Calculated properties

[r2SCAN] monoclinic ZnRuO4(001) slab (No. 13), 5.0 Å film: E_surf = 0.86 J m-2